DFT results

At the r2SCAN level, tetragonal calcium zinc gallium silicide (CaZn$_{2}$GaSi) (No. 107) (fixed SrZn$_{2}$GaSi cell) shows a lowest zone-center optical phonon frequency (negative if imaginary) of 73.03 cm⁻¹. According to SevenNet-0 (machine-learned potential), tetragonal Fe$_{2}$Co$_{3}$Pt intermetallic (No. 99) (remark: doubtful: it relaxed to a cell whose proportions differ from the given one's by over 8%) has a lowest zone-center optical phonon frequency (negative if imaginary) of 80.07 cm⁻¹. At the GFN1-xTB (tight binding) level, monoclinic platinum niobium selenide (PtNbSe$_{4}$) (No. 10) shows a lowest zone-center optical phonon frequency (negative if imaginary) of -108.0 cm⁻¹. According to HSE06, CsZn4BiAs2 (cesium zinc bismuth arsenide) (P4/mmm) (pressure: 1 GPa) has a lowest zone-center optical phonon frequency (negative if imaginary) of -39.08 cm⁻¹. According to N12, Ga5P3Sb2 (R3m) has a lowest zone-center optical phonon frequency (negative if imaginary) of 37.32 cm⁻¹. At the LDA level, MoSi2-type Ti$_{2}$Pd shows a lowest zone-center optical phonon frequency (negative if imaginary) of 160.2 cm⁻¹. According to HSE06, FeNi2Te4 (C2/m) has a lowest zone-center optical phonon frequency (negative if imaginary) of 42.64 cm⁻¹. At the vdW-DF2 level, kesterite CZTSe (shear strain of +4.5% between the [110] and [001] directions) shows a lowest zone-center optical phonon frequency (negative if imaginary) of 51.79 cm⁻¹. At the PBEsol level, HgTl2PbBr4 (C2/m) shows a lowest zone-center optical phonon frequency (negative if imaginary) of 13.70 cm⁻¹, an average ε$_{∞}$ of 6.377 and a long-wavelength refractive index n$_{∞}$ averaged over polarisation directions of 2.525. At the PBEsol level, monoclinic sodium thallium indium oxide (Na$_{3}$Tl$_{2}$InO$_{6}$) (No. 12) shows a lowest zone-center optical phonon frequency (negative if imaginary) of 74.06 cm⁻¹. At the r2SCAN level, L12 PtPd3 (Pm-3m) (-1% biaxial strain in the (001) plane) shows a lowest zone-center optical phonon frequency (negative if imaginary) of 131.4 cm⁻¹. According to r2SCAN, cubic cesium potassium bromide (CsKBr$_{2}$) (No. 225) has a lowest zone-center optical phonon frequency (negative if imaginary) of 65.44 cm⁻¹, an average ε$_{∞}$ of 2.786, a long-wavelength refractive index n$_{∞}$ averaged over polarisation directions of 1.669 and a birefringence (n$_{e}$ − n$_{o}$) of 0.000.